When Mg_{Dy} in RbDyO2 [R-3m, #166] is calculated with r2SCAN with HSE06 band edges, the zero-phonon line for electron capture in charge state 0 is 3.89 eV, the relaxation energy for electron capture in charge state 0 is 1.26 eV, the mean phonon energy of the q → q − 1 electron-capture transition with q = 0 is 44 meV, the Huang–Rhys factor S (lower bound, electron capture, q = 0) is 28.4, the classical electron capture barrier for charge state 0 is 1.38 eV and the PL peak position for radiative electron capture by the 0 charge state is 2.64 eV.